Relaxed structures from a DFT study of these cases:
- the reaction Hf(OiPr)* + F* + iPrOH(g) → Hf(OiPr)2* + HF(g) at a top Hf atom (originally bonded to 6 F) on HfF4(100)
- the reaction Hf(OiPr)2* + 2 F* → Hf vacancy + HfF2(OiPr)2(g) at a top Hf atom (originally bonded to 6 F) on HfF4(100)
- the reaction Hf* + 4 F* → Hf vacancy + HfF4(g) at a top Hf atom (originally bonded to 6 F) on HfF4(100)
- the reaction Hf* + 4 F* + 2 iPrOH(g) → Hf vacancy + HfF2(OiPr)2(g) + 2 HF(g) at a top Hf atom (originally bonded to 6 F) on HfF4(100)
- the etch reaction HfF4(s) + 2 iPrOH(g) → HfF2(OiPr)2(g) + 2 HF(g) of bulk HfF4 (C2/c)
- a top Hf atom (originally bonded to 6 F) carrying 1 OiPr (the surface has 1 F fewer) on HfF4(100)
- a top Hf atom (originally bonded to 6 F) carrying 2 OiPr (the surface has 2 F fewer) on HfF4(100)

They can include metastable forms and reference structures, such as a clean host or a free molecule. Learned potentials proposed many of the starting structures, and made any amorphous part.

A slab (C6F126H14Hf32O2), relaxed in r2SCAN+rVV10 with the first 54 atoms held:
180
Lattice="12.5099 0 0 -3.1301 12.1119 0 0 0 32.5" pbc="T T F"
F 6.862 3.337 6
F -0.847 4.198 6.009
F -0.958 9.393 6
F 3.844 10.254 6.009
F 12.185 1.041 6.611
F 3.534 3.062 6.595
F 4.365 7.097 6.611
F 8.224 9.118 6.595
F 9.27 5.714 6.898
F 1.45 11.769 6.898
F 7.005 0.626 7.086
F -0.815 6.682 7.086
F 9.272 3.13 7.294
F 1.452 9.186 7.294
Hf 7.364 2.529 7.61
Hf 10.753 4.718 7.566
Hf -0.456 8.585 7.61
Hf 2.933 10.774 7.566
F 1.586 2.205 8.095
F 6.276 8.261 8.095
F 4.196 5.037 8.199
F 8.885 11.093 8.199
F 5.468 2.561 8.308
F 10.158 8.617 8.308
F 11.482 2.902 8.389
F 3.661 8.958 8.389
Hf -0.117 1.059 8.47
Hf 3.429 3.119 8.461
Hf 4.573 7.115 8.47
Hf 8.118 9.175 8.461
F 7.421 4.031 8.985
F -0.319 5.206 9.028
F -0.399 10.087 8.985
F 4.371 11.262 9.028
F 1.973 4.347 9.243
F 6.662 10.404 9.243
F 10.512 0.708 9.254
F 3.602 1.217 9.28
F 8.157 1.512 9.276
F 6.129 6.044 9.302
F 2.691 6.764 9.254
F 8.292 7.274 9.28
F 0.337 7.568 9.277
F -1.691 12.1 9.302
F 9.638 5.04 9.384
F 1.818 11.096 9.384
F 0.243 1.979 10.409
F 4.248 3.604 10.396
Hf 7.881 5.522 10.368
Hf 1.084 5.927 10.354
F 4.932 8.034 10.41
F 8.938 9.661 10.396
Hf 0.06 11.578 10.368
Hf 5.774 11.983 10.354
F 7.148 0.312 11.399
F 6.283 4.601 11.411
F 2.775 5.4 11.418
F -0.662 6.362 11.414
F -1.533 10.653 11.409
F 7.471 11.458 11.415
F 4.667 0.386 11.504
F 2.29 0.923 11.521
F 9.433 1.509 11.524
F 8.655 3.913 11.467
F 0.608 4.203 11.452
F 9.355 6.451 11.499
F 6.979 6.98 11.516
F 1.62 7.573 11.515
F 0.847 9.979 11.478
F 5.299 10.262 11.456
F 0.006 0.392 12.347
Hf 0.914 2.278 12.338
Hf 4.382 4.427 12.312
F 4.688 6.445 12.34
Hf 5.606 8.325 12.332
Hf 9.078 10.485 12.308
F 2.783 3.085 12.365
F 7.474 9.142 12.362
F 5.163 2.566 12.738
F 11.425 2.573 12.712
F 3.607 8.634 12.716
F 9.856 8.629 12.733
Hf 5.967 0.708 13.103
F 7.549 2.071 13.1
Hf 9.432 2.872 13.13
F 10.337 4.752 13.056
Hf 10.649 6.766 13.11
F -0.267 8.121 13.091
Hf 1.612 8.918 13.134
F 2.513 10.808 13.11
F 0.9 3.627 13.94
F 5.703 4.752 13.914
F 5.603 9.654 13.943
F -2.11 10.823 13.917
F 4.511 11.834 13.882
F 4.012 0.52 13.98
F 9.748 1.001 14.035
F 1.61 1.228 14.036
F 8.096 4.175 14.037
F 3.183 4.907 13.981
F -0.231 5.783 13.958
F 8.711 6.566 13.988
F 1.914 7.029 14.011
F 6.292 7.262 14.018
F 0.269 10.222 14.042
F 7.873 10.97 13.972
F 6.08 1.395 15.042
F 10.208 3.228 15.048
F -1.755 7.523 15.032
Hf 1.439 5.285 15.097
Hf 7.139 5.684 15.09
F 2.361 9.222 15.066
Hf 6.123 11.323 15.062
Hf -0.656 11.748 15.082
F 8.301 0.766 16.135
F 2.317 3.672 16.062
F 0.47 6.859 16.145
F 7.026 9.765 16.081
F 4.504 10.496 16.114
F -2.441 12.087 16.144
F 6.739 3.883 16.179
F -0.162 4.452 16.187
F 8.89 5.226 16.215
F 5.389 5.983 16.167
F -1.088 10.003 16.205
F 1.112 11.267 16.194
F 10.578 0.072 16.423
F 2.824 1.16 16.418
F 7.482 7.256 16.36
F 2.764 6.098 16.456
Hf 6.878 1.984 16.974
Hf 10.457 4.129 16.975
Hf -0.979 8.09 16.96
F 9.513 8.472 17.049
Hf 2.653 10.141 16.985
F 11.515 2.314 17.149
F 4.872 2.361 17.085
F 3.785 8.355 17.14
F 8.803 2.886 17.24
F 0.957 8.958 17.274
F 6.22 0.041 17.39
F 10.873 6.147 17.362
Hf 12.015 0.464 17.808
Hf 2.914 2.686 17.865
Hf 4.24 6.513 17.896
Hf 7.544 8.717 17.886
F 4.065 4.463 18.073
F 8.735 10.609 18.104
F 1.27 1.26 18.356
H 7.572 4.957 18.424
F 6.185 9.915 18.496
F 1.553 3.849 18.551
O 6.109 7.187 18.55
F 6.864 2.225 18.841
F -1.064 8.338 18.821
F 10.511 4.064 18.854
F 2.715 10.04 18.863
F 11.132 0.772 19.437
C 7.611 5.433 19.404
F 3.624 2.017 19.48
H 8.498 6.061 19.475
O 3.27 6.756 19.465
F 8.465 8.355 19.501
H 5.51 5.508 19.618
C 6.351 6.233 19.652
H 0.683 6.269 19.795
H 1.016 8.011 19.96
H 7.696 4.636 20.144
C 1.114 7.039 20.44
C 2.568 6.73 20.709
H 2.335 4.591 20.769
C 6.282 6.931 20.991
H 5.368 7.519 21.067
H 7.14 7.584 21.128
H 3.006 7.527 21.321
C 2.782 5.383 21.372
H 0.547 7.059 21.371
H 3.844 5.171 21.508
H 6.283 6.183 21.786
H 2.308 5.376 22.355

A slab (C6F126H14Hf32O2), relaxed in r2SCAN+rVV10 with the first 54 atoms held:
180
Lattice="12.5099 0 0 -3.1301 12.1119 0 0 0 32.5" pbc="T T F"
F 6.862 3.337 6
F -0.847 4.198 6.009
F -0.958 9.393 6
F 3.844 10.254 6.009
F 12.185 1.041 6.611
F 3.534 3.062 6.595
F 4.365 7.097 6.611
F 8.224 9.118 6.595
F 9.27 5.714 6.898
F 1.45 11.769 6.898
F 7.005 0.626 7.086
F -0.815 6.682 7.086
F 9.272 3.13 7.294
F 1.452 9.186 7.294
Hf 7.364 2.529 7.61
Hf 10.753 4.718 7.566
Hf -0.456 8.585 7.61
Hf 2.933 10.774 7.566
F 1.586 2.205 8.095
F 6.276 8.261 8.095
F 4.196 5.037 8.199
F 8.885 11.093 8.199
F 5.468 2.561 8.308
F 10.158 8.617 8.308
F 11.482 2.902 8.389
F 3.661 8.958 8.389
Hf -0.117 1.059 8.47
Hf 3.429 3.119 8.461
Hf 4.573 7.115 8.47
Hf 8.118 9.175 8.461
F 7.421 4.031 8.985
F -0.319 5.206 9.028
F -0.399 10.087 8.985
F 4.371 11.262 9.028
F 1.973 4.347 9.243
F 6.662 10.404 9.243
F 10.512 0.708 9.254
F 3.602 1.217 9.28
F 8.157 1.512 9.276
F 6.129 6.044 9.302
F 2.691 6.764 9.254
F 8.292 7.274 9.28
F 0.337 7.568 9.277
F -1.691 12.1 9.302
F 9.638 5.04 9.384
F 1.818 11.096 9.384
F 0.243 1.979 10.409
F 4.248 3.604 10.396
Hf 7.881 5.522 10.368
Hf 1.084 5.927 10.354
F 4.932 8.034 10.41
F 8.938 9.661 10.396
Hf 0.06 11.578 10.368
Hf 5.774 11.983 10.354
F 7.147 0.313 11.398
F 0.611 4.202 11.449
F 6.283 4.603 11.412
F 2.778 5.402 11.415
F -0.663 6.355 11.416
F -1.533 10.651 11.408
F 7.471 11.46 11.416
F 4.668 0.387 11.502
F 2.289 0.919 11.521
F 9.43 1.511 11.523
F 8.652 3.914 11.468
F 9.349 6.449 11.508
F 6.978 6.981 11.514
F 1.623 7.578 11.506
F 0.847 9.983 11.481
F 5.299 10.262 11.456
F 0.007 0.39 12.35
Hf 0.914 2.276 12.338
Hf 4.382 4.426 12.313
F 4.69 6.446 12.347
Hf 5.607 8.325 12.333
Hf 9.08 10.484 12.307
F 2.783 3.082 12.359
F 7.473 9.143 12.357
F 5.163 2.566 12.739
F 11.423 2.574 12.707
F 3.607 8.636 12.712
F 9.85 8.628 12.735
Hf 5.967 0.707 13.102
F 7.55 2.072 13.102
Hf 9.43 2.874 13.129
F 10.333 4.753 13.056
Hf 10.648 6.768 13.117
F -0.269 8.121 13.072
Hf 1.612 8.914 13.13
F 2.51 10.808 13.116
F 0.895 3.628 13.932
F 5.701 4.754 13.921
F 5.61 9.654 13.943
F -2.104 10.817 13.918
F 4.517 11.834 13.874
F 4.006 0.511 13.973
F 9.756 1 14.027
F 1.61 1.226 14.037
F 8.093 4.176 14.049
F 3.18 4.902 13.971
F -0.243 5.785 13.971
F 8.723 6.563 14.021
F 1.902 7.022 13.992
F 6.307 7.262 14.02
F 7.881 10.965 13.974
F 0.269 10.203 14.059
F 6.074 1.396 15.039
F 10.206 3.23 15.047
F -1.739 7.553 15.03
Hf 1.439 5.281 15.093
Hf 7.131 5.682 15.105
F 2.374 9.209 15.059
Hf 6.13 11.327 15.056
Hf -0.654 11.743 15.084
F 2.316 3.664 16.045
F 8.303 0.772 16.117
F 7.029 9.767 16.092
F 4.517 10.501 16.102
F -2.443 12.088 16.141
F 6.716 3.887 16.192
F -0.158 4.444 16.183
F 8.861 5.22 16.25
F 5.382 6.011 16.171
F 0.482 6.862 16.15
F -1.082 10.012 16.241
F 1.125 11.268 16.183
F 10.578 0.079 16.421
F 2.826 1.153 16.418
F 2.786 6.106 16.401
F 7.462 7.254 16.399
Hf 6.881 1.985 16.973
Hf 10.453 4.128 16.974
Hf -0.961 8.083 16.971
Hf 2.67 10.141 16.969
F 4.873 2.341 17.106
F 3.818 8.357 17.117
F 9.534 8.457 17.097
F 11.514 2.315 17.161
F 8.8 2.883 17.236
F 10.872 6.138 17.32
F 0.98 8.968 17.28
F 6.228 0.041 17.372
Hf 12.017 0.462 17.808
Hf 2.905 2.689 17.855
Hf 4.223 6.518 17.898
Hf 7.53 8.714 17.898
F 4.046 4.47 18.01
F 8.724 10.607 18.093
F 1.277 1.25 18.356
F 1.529 3.848 18.517
F 6.176 9.914 18.514
O 6.083 7.155 18.65
F 6.882 2.201 18.842
F -0.945 8.198 18.848
F 2.792 10.059 18.843
F 10.501 4.078 18.852
O 3.008 6.706 19.301
F 11.144 0.759 19.444
F 3.606 2.087 19.501
H 6.291 4.589 19.464
F 8.474 8.381 19.504
H 1.067 6.186 19.609
C 6.377 6.68 20.045
H 7.461 6.673 20.114
H 1.32 8.618 20.075
H 4.798 5.18 20.25
C 5.887 5.26 20.224
C 1.908 6.545 20.212
H 2.532 4.548 20.777
C 1.567 7.882 20.834
H 6.216 8.658 20.894
H 4.717 7.715 20.952
C 5.803 7.661 21.04
H 6.238 4.89 21.189
C 2.263 5.495 21.246
H 2.405 8.256 21.425
H 0.703 7.764 21.491
H 1.402 5.316 21.891
H 3.091 5.838 21.871
H 6.052 7.334 22.052

A slab (C6F126H14Hf32O2), relaxed in r2SCAN+rVV10 with the first 54 atoms held:
180
Lattice="12.5099 0 0 -3.1301 12.1119 0 0 0 32.5" pbc="T T F"
F 6.862 3.337 6
F -0.847 4.198 6.009
F -0.958 9.393 6
F 3.844 10.254 6.009
F 12.185 1.041 6.611
F 3.534 3.062 6.595
F 4.365 7.097 6.611
F 8.224 9.118 6.595
F 9.27 5.714 6.898
F 1.45 11.769 6.898
F 7.005 0.626 7.086
F -0.815 6.682 7.086
F 9.272 3.13 7.294
F 1.452 9.186 7.294
Hf 7.364 2.529 7.61
Hf 10.753 4.718 7.566
Hf -0.456 8.585 7.61
Hf 2.933 10.774 7.566
F 1.586 2.205 8.095
F 6.276 8.261 8.095
F 4.196 5.037 8.199
F 8.885 11.093 8.199
F 5.468 2.561 8.308
F 10.158 8.617 8.308
F 11.482 2.902 8.389
F 3.661 8.958 8.389
Hf -0.117 1.059 8.47
Hf 3.429 3.119 8.461
Hf 4.573 7.115 8.47
Hf 8.118 9.175 8.461
F 7.421 4.031 8.985
F -0.319 5.206 9.028
F -0.399 10.087 8.985
F 4.371 11.262 9.028
F 1.973 4.347 9.243
F 6.662 10.404 9.243
F 10.512 0.708 9.254
F 3.602 1.217 9.28
F 8.157 1.512 9.276
F 6.129 6.044 9.302
F 2.691 6.764 9.254
F 8.292 7.274 9.28
F 0.337 7.568 9.277
F -1.691 12.1 9.302
F 9.638 5.04 9.384
F 1.818 11.096 9.384
F 0.243 1.979 10.409
F 4.248 3.604 10.396
Hf 7.881 5.522 10.368
Hf 1.084 5.927 10.354
F 4.932 8.034 10.41
F 8.938 9.661 10.396
Hf 0.06 11.578 10.368
Hf 5.774 11.983 10.354
F 7.147 0.315 11.397
F 6.285 4.6 11.413
F 2.777 5.402 11.416
F -0.661 6.356 11.42
F -1.534 10.651 11.407
F 7.471 11.461 11.417
F 4.668 0.388 11.501
F 2.289 0.919 11.522
F 9.429 1.513 11.519
F 8.657 3.913 11.464
F 0.613 4.201 11.451
F 9.353 6.448 11.508
F 6.979 6.98 11.514
F 1.621 7.578 11.508
F 0.842 9.982 11.482
F 5.299 10.263 11.456
Hf 0.915 2.275 12.34
Hf 4.384 4.426 12.312
F 4.691 6.446 12.344
Hf 5.607 8.325 12.332
Hf 9.08 10.483 12.306
F 0.007 0.39 12.353
F 2.784 3.081 12.36
F 7.474 9.143 12.354
F 5.163 2.566 12.741
F 11.423 2.576 12.705
F 3.607 8.635 12.711
F 9.852 8.628 12.736
Hf 5.965 0.706 13.103
F 7.548 2.071 13.108
Hf 9.429 2.874 13.125
F 10.335 4.753 13.064
Hf 10.647 6.768 13.122
F -0.271 8.12 13.084
Hf 1.612 8.914 13.13
F 2.509 10.807 13.109
F 0.899 3.626 13.934
F 5.699 4.757 13.921
F 5.611 9.656 13.941
F -2.099 10.814 13.918
F 4.513 11.834 13.871
F 4.004 0.504 13.974
F 9.757 0.991 14.012
F 1.611 1.221 14.041
F 8.091 4.184 14.031
F 3.181 4.903 13.971
F -0.239 5.788 13.971
F 8.717 6.573 14.006
F 1.905 7.025 13.998
F 6.303 7.266 14.018
F 7.885 10.959 13.975
F 0.271 10.199 14.066
F 6.063 1.395 15.042
F 10.198 3.212 15.045
Hf 1.444 5.281 15.092
Hf 7.136 5.689 15.1
F -1.753 7.544 15.05
F 2.382 9.214 15.054
Hf 6.132 11.33 15.051
Hf -0.654 11.735 15.088
F 8.298 0.786 16.106
F 2.322 3.667 16.053
F 7.03 9.771 16.093
F 4.513 10.521 16.093
F -2.443 12.073 16.143
F 6.735 3.892 16.184
F -0.161 4.444 16.171
F 8.891 5.217 16.21
F 5.389 6.017 16.17
F 0.479 6.852 16.155
F -1.088 9.994 16.247
F 1.124 11.26 16.19
F 10.573 0.091 16.408
F 2.828 1.149 16.421
F 2.787 6.105 16.405
F 7.491 7.259 16.386
Hf 6.872 1.989 16.968
Hf 10.461 4.116 16.966
Hf -0.956 8.071 16.986
Hf 2.68 10.135 16.962
F 11.538 2.306 17.124
F 4.867 2.39 17.093
F 3.858 8.359 17.069
F 8.803 2.883 17.246
F 9.54 8.433 17.196
F 10.879 6.124 17.345
F 0.992 8.958 17.267
F 6.222 0.046 17.381
Hf 12.011 0.463 17.803
Hf 2.89 2.678 17.864
Hf 4.218 6.531 17.905
Hf 7.496 8.708 17.909
F 3.98 4.496 18.078
F 8.656 10.614 18.083
F 1.283 1.205 18.366
F 6.049 9.829 18.448
F 1.478 3.786 18.517
H 7.637 4.819 18.615
O 6.111 7.068 18.639
F 6.859 2.236 18.836
F 10.556 4.031 18.842
F 2.789 10.032 18.838
H 8.677 6.24 18.922
F -0.896 8.182 18.867
C 7.915 5.582 19.345
O 3.032 6.926 19.284
F 11.118 0.788 19.423
F 3.625 2.048 19.484
F 8.334 8.526 19.596
H 0.651 5.826 19.719
H 5.501 4.503 19.811
C 6.685 6.331 19.805
H 1.494 8.16 19.756
H 8.378 5.069 20.189
C 2.067 7.371 20.247
C 5.685 5.382 20.43
H 6.95 7.104 20.525
C 1.151 6.22 20.603
H 4.745 5.873 20.681
H 1.712 5.407 21.068
H 3.493 8.732 21.117
H 0.388 6.566 21.301
H 6.113 5.013 21.364
C 2.8 7.954 21.438
H 3.35 7.178 21.975
H 2.082 8.397 22.129

A molecule (C6F2H14HfO2), relaxed in r2SCAN+rVV10:
25
C6F2H14HfO2
Hf -1.098 -0.567 -1.841
F -1.581 -2.277 -2.545
F -1.672 0.808 -3.037
O -1.951 -0.324 -0.164
C -2.322 -0.094 1.18
C -2.039 1.353 1.541
C -1.588 -1.07 2.082
H -3.401 -0.279 1.251
H -2.557 2.027 0.859
H -0.966 1.551 1.477
H -2.368 1.568 2.559
H -0.511 -0.898 2.019
H -1.794 -2.098 1.782
H -1.898 -0.943 3.12
O 0.789 -0.485 -1.665
C 2.139 -0.326 -1.282
C 2.253 -0.43 0.228
C 2.659 0.998 -1.812
H 2.703 -1.146 -1.743
H 1.859 -1.385 0.578
H 1.686 0.376 0.701
H 3.294 -0.35 0.543
H 2.109 1.826 -1.359
H 2.536 1.052 -2.894
H 3.718 1.115 -1.577
